Simulation summary

According to DFT (PBEsol), cadmium-doped wurtzite ZnS (25% of cation sites) (unstressed, one Zn₃₆Cd₁₂S₄₈ SQS, uniform polarity inversion across the flat-layer hexagonal state) (remark: the same calculation in r2SCAN+rVV10 missed its lab check; real films switch at far lower fields) has an intrinsic coercive field from the maximum slope of the switching path, forward of 36.7 MV/cm and an intrinsic switching field from the maximum slope of the energy path, backward of 36.2 MV/cm.

According to DFT (PBEsol), wurtzite AlN with 16.7% Mg and 16.7% Zr on the cation sublattice (uniform switching path through layered-hexagonal, (0001) film, ε_biax = +2%, one quasirandom Al₃₂Mg₈Zr₈N₄₈ cell) (remark: the same calculation in r2SCAN+rVV10 missed its lab check; real films switch at far lower fields) has an intrinsic coercive field from the maximum slope of the switching path, forward of 12.9 MV/cm and an intrinsic switching field from the maximum slope of the energy path, backward of 12.3 MV/cm.

At the DFT-LDA level, polar orthorhombic (Pca21) ZrO2 with uncompensated vacancies on 1.56% of the O sites ((111) film at -2% biaxial strain, Zr32O63 cell, uniform polarization reversal with oxygen crossing the cation planes, through Pbcm) (remark: the same calculation in r2SCAN+rVV10 missed its lab check; real films switch at far lower fields) shows an intrinsic coercive field from the maximum slope of the switching path, forward of 13.0 MV/cm and an intrinsic switching field from the maximum slope of the energy path, backward of 13.9 MV/cm.

At the r2SCAN+rVV10 level, ZrO₂ (polar orthorhombic Pca2₁) doped with Er on 6.25% of the cation sublattice and charge-balanced by vacancies on 1.56% of O sites ((001) thin film, in-plane biaxial strain 0%, one Zr₃₀Er₂O₆₃ quasirandom supercell, homogeneous ferroelectric switching with the path passing through the tetragonal polymorph) (remark: this method missed its lab check; real films switch at far lower fields) shows an intrinsic coercive field from the maximum slope of the switching path, forward of 7.8 MV/cm and an intrinsic switching field from the maximum slope of the energy path, backward of 5.8 MV/cm.

According to r2SCAN meta-GGA, non-centrosymmetric orthorhombic Pca21 ZrO₂ co-substituted with N on 3.12% of the anion positions and Cl on 3.12% of the anion positions (Pbcm-mediated uniform switching, O displaced through the metal planes, Zr₃₂O₆₀N₂Cl₂ supercell, no external stress) (remark: the same calculation in r2SCAN+rVV10 missed its lab check; real films switch at far lower fields) has an intrinsic coercive field from the maximum slope of the switching path, forward of 12.9 MV/cm and an intrinsic switching field from the maximum slope of the energy path, backward of 12.7 MV/cm.

At the DFT (PBEsol) level, wurtzite ZnS with Mg on 25% of the cation sites (stress-free, one quasi-random Zn36Mg12S48 cell, uniform polarization reversal through the layered hexagonal structure) (remark: the same calculation in r2SCAN+rVV10 missed its lab check; real films switch at far lower fields) shows an intrinsic coercive field from the maximum slope of the switching path, forward of 32.6 MV/cm and an intrinsic switching field from the maximum slope of the energy path, backward of 32.6 MV/cm.

According to r2SCAN+rVV10, polar orthorhombic HfO₂ with Ce substituting for 6.25% of the cations ((001) thin film, in-plane biaxial strain +1%, one Hf₃₀Ce₂O₆₄ quasirandom supercell, homogeneous ferroelectric switching with the path passing through the tetragonal polymorph) (remark: this method missed its lab check; the tetragonal structure is distorted; real films switch at far lower fields) has an intrinsic coercive field from the maximum slope of the switching path, forward of 14.2 MV/cm and an intrinsic switching field from the maximum slope of the energy path, backward of 17.0 MV/cm.

According to r2SCAN+rVV10, polar Pca2₁ ZrO₂ with cation-site Al and anion-site H fractions of 6.25% and 3.12% respectively (unstressed, one Zr₃₀Al₂O₆₂H₂ SQS, uniform polarization inversion, polar → tetragonal → reversed polar) (remark: this method missed its lab check; real films switch at far lower fields) has an intrinsic coercive field from the maximum slope of the switching path, forward of 9.1 MV/cm and an intrinsic switching field from the maximum slope of the energy path, backward of 5.5 MV/cm.

At the r2SCAN meta-GGA level, wurtzite AlN with 8.33% Ca and 8.33% Zr on the cation sublattice (uniform switching path through layered-hexagonal, (0001) film, ε_biax = +3%, one quasirandom Al₄₀Ca₄Zr₄N₄₈ cell) (remark: the same calculation in r2SCAN+rVV10 missed its lab check; real films switch at far lower fields) shows an intrinsic coercive field from the maximum slope of the switching path, forward of 19.8 MV/cm and an intrinsic switching field from the maximum slope of the energy path, backward of 19.4 MV/cm.

At the r2SCAN meta-GGA level, w-AlN with Mg at 6.25% of the metal sites and charge-balancing vacancies at 2.08% of the N sites (unstressed, one Al₄₅Mg₃N₄₇ SQS, uniform polarity inversion across the flat-layer hexagonal state) (remark: the same calculation in r2SCAN+rVV10 missed its lab check; real films switch at far lower fields) shows an intrinsic coercive field from the maximum slope of the switching path, forward of 27.7 MV/cm and an intrinsic switching field from the maximum slope of the energy path, backward of 27.6 MV/cm.

At the r2SCAN+rVV10 level, polar orthorhombic (Pca21) Hf0.5Zr0.5O2 with Gd on 12.5% of the cation sites and compensating vacancies on 3.12% of the O sites ((001) film at +2% biaxial strain, one quasi-random Hf14Zr14Gd4O62 cell, uniform polarization reversal with oxygen crossing the cation planes, through Pbcm) (remark: this method missed its lab check; real films switch at far lower fields) shows an intrinsic coercive field from the maximum slope of the switching path, forward of 17.1 MV/cm and an intrinsic switching field from the maximum slope of the energy path, backward of 27.1 MV/cm.

According to r2SCAN+rVV10, w-AlN with 6.25% Si and 2.08% compensating vacancies on the cation sublattice (uniform switching path through layered-hexagonal, (0001) film, ε_biax = -3%, one quasirandom Al₄₄Si₃N₄₈ cell) (remark: this method missed its lab check; real films switch at far lower fields) has an intrinsic coercive field from the maximum slope of the switching path, forward of 49.6 MV/cm and an intrinsic switching field from the maximum slope of the energy path, backward of 49.8 MV/cm.

At the DFT (PBEsol) level, Hf₀.₅Zr₀.₅O₂ in the polar orthorhombic Pca2_1 phase ((011) thin film, in-plane biaxial strain +1%, one Hf₁₆Zr₁₆O₆₄ quasirandom supercell, homogeneous ferroelectric switching with the path passing through the tetragonal polymorph) (remark: the same calculation in r2SCAN+rVV10 missed its lab check; real films switch at far lower fields) shows an intrinsic coercive field from the maximum slope of the switching path, forward of 13.8 MV/cm and an intrinsic switching field from the maximum slope of the energy path, backward of 13.5 MV/cm.

At the DFT-LDA level, polar orthorhombic (Pca21) HfO2 with Y on 3.12% of the cation sites and V on 3.12% of the cation sites (stress-free, one quasi-random Hf30YVO64 cell, uniform polarization reversal through the tetragonal structure) (remark: the same calculation in r2SCAN+rVV10 missed its lab check; the tetragonal structure is distorted; real films switch at far lower fields) shows an intrinsic coercive field from the maximum slope of the switching path, forward of 17.5 MV/cm and an intrinsic switching field from the maximum slope of the energy path, backward of 15.3 MV/cm.

According to r2SCAN meta-GGA, cadmium-doped wurtzite ZnS (50% of cation sites) (unstressed, one Zn₂₄Cd₂₄S₄₈ SQS, uniform polarity inversion across the flat-layer hexagonal state) (remark: the same calculation in r2SCAN+rVV10 missed its lab check; real films switch at far lower fields) has an intrinsic coercive field from the maximum slope of the switching path, forward of 31.0 MV/cm and an intrinsic switching field from the maximum slope of the energy path, backward of 31.1 MV/cm.

At the r2SCAN meta-GGA level, wurtzite GaN with 8.33% Sr and 8.33% Hf on the cation sublattice (unstressed, one Ga₄₀Sr₄Hf₄N₄₈ SQS, uniform polarity inversion across the flat-layer hexagonal state) (remark: the same calculation in r2SCAN+rVV10 missed its lab check; real films switch at far lower fields) shows an intrinsic coercive field from the maximum slope of the switching path, forward of 34.7 MV/cm and an intrinsic switching field from the maximum slope of the energy path, backward of 31.3 MV/cm.